DFT results

[DFT-r2SCAN] Pd-Zn-Al compound Pd2ZnAl2 in P4/mbm: Im ε_inter at ħω = 0.5 eV = 57, Im ε_inter at ħω = 0.75 eV = 28, Im ε_inter at ħω = 1 eV = 17, Im ε_inter at ħω = 1.25 eV = 16, Im ε_inter at ħω = 1.5 eV = 24, Im ε_inter at ħω = 2 eV = 30
[DFT-r2SCAN] Nb-Ni-In compound Nb2Ni2In in P42/mnm: Im ε_inter at ħω = 3 eV = 19, Im ε_inter at ħω = 5 eV = 11
[DFT-r2SCAN] Ca3Pt7Cu2 in R-3m: Im ε_inter at ħω = 0.5 eV = 58, Im ε_inter at ħω = 0.75 eV = 36, Im ε_inter at ħω = 1 eV = 37, Im ε_inter at ħω = 1.25 eV = 38, Im ε_inter at ħω = 1.5 eV = 41, Im ε_inter at ħω = 2 eV = 22
[DFT-r2SCAN] Nb-Cr-Al compound Nb2Cr3Al in R-3m: Im ε_inter at ħω = 0.5 eV = 71, Im ε_inter at ħω = 0.75 eV = 57, Im ε_inter at ħω = 1 eV = 55, Im ε_inter at ħω = 1.25 eV = 45, Im ε_inter at ħω = 1.5 eV = 39, Im ε_inter at ħω = 2 eV = 32
[DFT-r2SCAN] Zr-Co-Cu compound Zr6CoCu in I4/mmm: Im ε_inter at ħω = 3 eV = 15, Im ε_inter at ħω = 5 eV = 9.1
[DFT-r2SCAN] NbNi2P2 in P-3m1: Im ε_inter at ħω = 0.5 eV = 31, Im ε_inter at ħω = 0.75 eV = 13, Im ε_inter at ħω = 1 eV = 16, Im ε_inter at ħω = 1.25 eV = 22, Im ε_inter at ħω = 1.5 eV = 23, Im ε_inter at ħω = 2 eV = 23
[DFT-r2SCAN] Pt-Ga-Sn compound Pt7Ga2Sn in I4/mmm: Im ε_inter at ħω = 3 eV = 14, Im ε_inter at ħω = 5 eV = 6.2
[DFT-r2SCAN] La-Sc-Al compound La3ScAl8 in R3m: Im ε_inter at ħω = 0.5 eV = 67, Im ε_inter at ħω = 0.75 eV = 64, Im ε_inter at ħω = 1 eV = 50, Im ε_inter at ħω = 1.25 eV = 38, Im ε_inter at ħω = 1.5 eV = 38, Im ε_inter at ħω = 2 eV = 28